Computed values

With transition-state theory on rev-vdW-DF2//r2SCAN+rVV10, we obtain for ethanol adsorbed on methylated a-SiO2 slab modeling SiOCH, bearing 2.8 Si-CH3 groups and 1.4 OH groups per nm² (1.45 nm² periodic slab, gas held at 10 Pa) (remark: not checked against measurements; one patch of a glass that a learned potential made; the slab may have a lower form) a log10 of the equilibrium fractional coverage by the intact molecule, ignoring reactions (250 °C) of -6.1.
Calculations on gaseous Htriaz (name: 1,3-diisopropyltriazene) with ωB97M-V//ωB97X-D3(BJ) yield a vertical ionization energy of 8.57 eV.
Calculations on 2H-WS2 (P63/mmc) with 12.5% of the W atoms replaced by V (2.3×10²¹ cm⁻³) (bulk layered crystal, periodic array of neutral dopants, at the undoped r2SCAN+rVV10 lattice, site symmetry -6m2) with r2SCAN+rVV10 (remark: not checked against measurements) yield a mean nearest-neighbor distance of V of 2.356 Å, a displacement of V from the lattice site of 0.00 Å and a mean nearest-neighbor distance of the replaced atom in the undoped host of 2.409 Å.
Calculations on tetrakis(ethylmethylamido)hafnium adsorbed on a-Si3N4 slab terminated by NH2 (4.3 nm⁻²) and NH (4.3 nm⁻²) (2.33 nm² periodic slab model) with HSE06-D3(BJ)//r2SCAN+rVV10 (remark: not checked against measurements; one patch of a glass that a learned potential made; the slab has a lower form) yield a molecular adsorption energy (negative if bound) of -1.36 eV.
Calculations on interstitial O in non-crystalline Ga-Zn oxide of metal ratio Ga:Zn = 1:5 (site that forms a peroxide in charge state 0, with O–Zn bond lengths of 1.93 and 2.08 Å for one O and 1.94 and 1.98 Å for the other, EF at the CBM, referenced to ½O2) with HISS (remark: a learned potential made the glass; not checked against measurements, and a related check on crystals missed; one site in one model; includes a lasting rearrangement of the glass) yield a formation energy (charge -2) of -2.50 eV.
Calculations on a wurtzite Al0.67Sc0.33N(0001) film sandwiched between two Pt(111) electrodes under short-circuit boundary conditions (thickness 12 cation planes, cation-ordered alloy (zigzag chains of the less abundant cation), fcc-Pt strained in plane to the ferroelectric, atomically sharp interfaces, monodomain) with r2SCAN+rVV10 (remark: not checked against measurements) yield a lower principal strain of the electrode to fit the film (positive if tensile) of 1.3 % and a higher principal strain of the electrode to fit the film (positive if tensile) of 1.8 %.
With HSE06 on r2SCAN+rVV10 geometries, we obtain for aluminum-doped tetragonal ZrO2 (space group P42/nmc) with Al on 6.25% of its cation sites and compensating vacancies on 1.56% of its O sites (epitaxial constraint: polar phase (001), biaxial strain 0%, orientation of lowest energy for this phase, 1 SQS, Zr30Al2O63) (remark: not checked against measurements) a theoretical band gap (counting any defect levels) of 5.36 eV.
With HSE06 on r2SCAN geometries, we obtain for an O atom (bonded to 2 In and 1 Ga; 3.75 Å from the defect) at an O vacancy holding one H (charge -1; as H on metal; the missing O was bonded to 3 In; nearest metals In at 1.6 Å, In at 1.9 Å, In at 2.1 Å, Zn at 3.0 Å and Zn at 3.3 Å) in a-InGaZnO4 (low density, 4.75 g/cc) (remark: such values missed their lab check; a learned potential made the glass; it may ionize in a larger cell; metals trap two of the electrons, and in HSE06 such forms are almost never as stable as charge +1) a quadrupole coupling C_Q of ¹⁷O of -4.10 MHz.
Calculations on the reaction Ru(CH3)Cp(CO)2(g) + 2 H2(g) → Ru(s) + 3 C2H4(g) + 2 CO(g) with CCSD(T) with measured sublimation enthalpies yield a reaction enthalpy at 298 K of 1.39 eV.
With optB88-vdW//r2SCAN+rVV10, we obtain for the reaction MoCp2H2 → MoH(C5H5)2* + H* (MoCp2H2 = bis(cyclopentadienyl)dihydridomolybdenum) at a full inhibitor layer of butanethiol (bound by BuSH → C4H9S* + ½ H2; 5.9 per nm²), less one molecule per cell, on pristine Mo(110) (1.54 nm² periodic slab model) (remark: not checked against measurements; from a constrained structure, not a true saddle; the inhibitors move aside, over an unknown barrier; the top may be a constrained point on the way into the layer) a transition-state energy (relative to the separated reactants) of 0.77 eV and a shift of the transition-state energy by the inhibitor (inhibited less uninhibited surface, each at its best site) of 3.52 eV.
With DD-PBE0, we obtain for an O vacancy holding two H in amorphous In-Ga oxide (In:Ga = 3:1) (mean over sites) (remark: a learned potential made the glass; not checked against measurements; in r2SCAN it would probably ionise first at some sites; a larger cell would probably lower r2SCAN's barrier at most sites) a lowest single-hop barrier (charge 0, from two H on metals to one H on metal and a hydroxyl) of 1.18 eV.
With optB88-vdW//r2SCAN+rVV10, we obtain for the reaction Ru(PhEt)(Et-chd) → RuC8H12* + C8H10* (Ru(PhEt)(Et-chd) = (1-ethyl-1,4-cyclohexadiene)(ethylbenzene)ruthenium) on a-Ta2O5 slab with 4.7 surface OH per nm² (1.27 nm² periodic slab model) (remark: not checked against measurements; one patch of a glass that a learned potential made; the slab has a lower form) a reaction energy (from the separated reactants to the adsorbed products, with the surface annealed) of -0.69 eV.
Calculations on the F-N complex (off-center substitutional F at the Al site, interstitial N) in Al in No. 225 (108 atoms in the defect-free supercell) with DFT-r2SCAN (remark: not checked against measurements; may include binding to the vacancy beside F; the interaction reaches far, so further shells and periodic images may matter) yield a binding energy (of the most stable configuration found, positive if they attract) of 0.383 eV.
With DFT-r2SCAN, we obtain for wurtzite AlN containing 8.33 at.% indium relative to total cations ((0001) thin film under +2% biaxial strain, one quasirandom Al44In4N48 supercell) (remark: not checked against measurements) a lattice constant a of 3.205 Å and a lattice constant c of 4.984 Å.
With ωB97M-V/SMD//B3LYP-D4 with 12 explicit outer waters plus a DLPNO-CCSD(T) correction found without them, we obtain for the aqueous half-reaction [PtCl3(OH)3]²⁻ + 2 H⁺ + 2 e⁻ ⇌ [PtCl3(OH)]²⁻ + 2 H2O (remark: the method's mean absolute error on like measurements is 0.09 V) a standard reduction potential vs SHE of 1.04 V.
With RPBE + harmonic transition-state theory on rescaled rev-vdW-DF2 geometries and vibrations, we obtain for outward transport of oxygen atoms at the CoSi2 (111) facet terminated by silicon (O areal density 2.0 nm⁻², from the energetically preferred site 2.58–5.16 Å below the surface to that in the top 2.58 Å) (remark: not checked against measurements; the thin clean slab is slightly more stable with its upper planes slid) a log10 of the rate constant in s⁻¹ (200 °C) of 3.6, a log10 of the rate constant in s⁻¹ (300 °C) of 5.2 and a log10 of the rate constant in s⁻¹ (400 °C) of 6.4.
Calculations on the elementary step PF2* → PF* + F* on the Si-terminated (011) surface of MnP-type RhSi (axes b < a < c) with harmonic transition-state theory on RPBE//rev-vdW-DF2 yield a log10 of the forward rate constant in s⁻¹ (200 °C) of 9.3, a log10 of the forward rate constant in s⁻¹ (300 °C) of 9.9, a log10 of the forward rate constant in s⁻¹ (400 °C) of 10.3 and a log10 of the backward rate constant in s⁻¹ (300 °C, per site at unit coverages) of -0.4.
With r2SCAN+rVV10, we obtain for a freestanding (001)-oriented HfO2 thin film 6 cation layers thick, cut from the ferroelectric orthorhombic Pca2_1 phase (polar along c, each face carrying 2 H2O per 26 Å² cell, with 1 H⁺ fewer on the positive face and 1 more on the negative face) (remark: not checked against measurements) a mean bond length of O bound to 3 cations (at the polarization's negative face) of 2.09 Å, a mean Bader charge of O bound to 3 cations (at the polarization's negative face) of -1.31 e, a mean bond length of O bound to 4 cations (at the polarization's negative face) of 2.18 Å, a mean Bader charge of O bound to 4 cations (at the polarization's negative face) of -1.34 e, a mean bond length of OH bound to 1 cation (at the polarization's negative face) of 2.14 Å and a mean Bader charge of OH bound to 1 cation (at the polarization's negative face) of -0.69 e.
Calculations on Pbca HfO2 with 6.25% Si cation-site substitution and 1.56% uncompensated O-site vacancies (cell and ions relaxed to zero stress, single Hf30Si2O63 SQS cell) with DFT-PBEsol (remark: not checked against measurements) yield an energy relative to the polar Pca21 phase of 3.9 meV per formula unit.
With ωB97X-D3(BJ), we obtain for the gas-phase abstraction SiH2(CH3)2 + OH → SiH(CH3)2 + H2O a O-H distance (new bond in the second product) of 0.96 Å, a O-H Mayer bond order (new bond in the second product) of 1.00 and a Hirshfeld charge on the O in the second product of -0.33 e.
Calculations on the initial uptake of trichloro(cyclopentadienyl)hafnium after the inhibitor bis(dimethylamino)dimethylsilane (100 Pa; a layer with a one-molecule gap in each cell wherever it stays) on bare Cu(111) versus amorphous SiO2 with 4.1 OH per nm² (precursor at 10 Pa) with transition-state theory on r2SCAN+rVV10 (no better than guessing on published processes) (remark: this method missed its lab check on sticking probabilities; first steps on ideal surfaces, not a film's selectivity; one patch of a glass that a learned potential made; the limits are for a further step that takes 1 s or no time; the slab has a lower form; this approach missed its lab check on selectivity; uptake on SiO2 may be too high) yield a lower limit of log10 of the uptake rate on Cu(111) over that on SiO2 (150 °C) of 2.4, a lower limit of log10 of the uptake rate on Cu(111) over that on SiO2 (250 °C) of -0.4, a lower limit of log10 of the uptake rate on Cu(111) over that on SiO2 (350 °C) of -2.3, a upper limit of log10 of the uptake rate on Cu(111) over that on SiO2 (150 °C) of 5.3, a upper limit of log10 of the uptake rate on Cu(111) over that on SiO2 (250 °C) of 5.3 and a upper limit of log10 of the uptake rate on Cu(111) over that on SiO2 (350 °C) of 5.3.
Calculations on Al(CH3CH(CH2)CH3)3 adsorbed on Al-terminated θ-CuAl2(001) precovered with 2.7 CH3CH(CH2)CH3 per nm² (periodic surface cell of 1.83 square nanometres) with RPBE//rev-vdW-DF2 (remark: the same calculation in rev-vdW-DF2 missed its lab check on clean surfaces; the layer rearranges into a higher form than its reference, and a lower one may exist; it may split as it lands; the search may have missed a lower arrangement of the layer) yield an adsorption energy (negative if bound) of 2.10 eV.
Calculations on rock-salt InTe with RPBE + Boltzmann transport with electron-phonon scattering (remark: the same calculation in r2SCAN missed its lab check on Hall coefficients for a constant mean free path; without dispersion, so weakly bound layers or chains may lie too far apart; the phonons aren't converged) yield an ordinary weak-field Hall coefficient at 295 K (negative if electron-like) of -4.09 ×10⁻¹⁰ m³/C and a phonon-limited Hall mobility at 295 K of 11 cm²/(V s).
Calculations on an unsupported 0.43-nm-thick nanosheet with (110) faces, made of Al3Sc in No. 221 (3-layer slab, Al-terminated on both sides) with DFT-r2SCAN (remark: magnetic here, unlike the bulk, perhaps spuriously; functionals differ widely on its moments) yield a density of states at the Fermi level of 0.452 states/(eV atom).